* TiHf2Zr3Ge2P (Ama2): MACE-MPA-0 (machine-learned potential) energy of formation -0.85 eV/atom
* Sn6Se5S (P-62m): r2SCAN meta-GGA energy of formation -0.33 eV/atom